First-principles data

Zn2NF (I41/amd) was studied in r2SCAN, where its formation enthalpy equals -0.94 eV atom⁻¹.